[DFT (r2SCAN)] H interstitial in amorphous Sn-Zn-O (Sn:Zn = 2:1), charge -1, hydroxyl O bonded to Sn at 2.05 and 2.13 Å, next O at 1.64 Å from H (remark: a learned potential made the glass; this method's wavenumbers just missed their lab check): harmonic O-H stretch wavenumber = 2999 cm-1, O-H bond length = 1.000 Å, Bader charge of H = 0.66 e
[DFT (r2SCAN)] interstitial H in amorphous In-Sn oxide (In:Sn = 9:1), charge -1, as a hydroxyl whose O is bonded to In at 2.17 Å, In at 2.20 Å, In at 2.50 Å, with the next O 1.72 Å from H (remark: a learned potential made the glass; this method's wavenumbers just missed their lab check): harmonic O-H stretch wavenumber = 3147 cm-1, O-H bond length = 0.991 Å, Bader charge of H = 0.60 e
[DFT (r2SCAN)] interstitial H in amorphous In-W-Zn oxide (In:W:Zn = 3:1:2), charge -1, as a hydroxyl whose O is bonded to W at 2.04 Å, In at 2.34 Å, with the next O 1.73 Å from H (remark: a learned potential made the glass; this method's wavenumbers just missed their lab check): harmonic O-H stretch wavenumber = 3212 cm-1, O-H bond length = 0.990 Å, Bader charge of H = 0.62 e
[DFT (r2SCAN)] H interstitial in amorphous In-Sn-O (In:Sn = 1:1), total charge -1, hydroxyl with metal–O distances 2.18 Å (In), 2.20 Å (Sn), 2.20 Å (In), H lying 1.78 Å from the nearest other O (remark: a learned potential made the glass; this method's wavenumbers just missed their lab check): harmonic O-H stretch wavenumber = 3161 cm-1, O-H bond length = 0.996 Å, Bader charge of H = 0.63 e
[DFT (r2SCAN)] interstitial H in amorphous In-W oxide (In:W = 14:1), charge +1, as a hydroxyl whose O is bonded to In at 2.16 Å, In at 2.26 Å, In at 2.28 Å, with the next O 1.75 Å from H (remark: a learned potential made the glass; this method's wavenumbers just missed their lab check): harmonic O-H stretch wavenumber = 3242 cm-1, O-H bond length = 0.988 Å, Bader charge of H = 0.60 e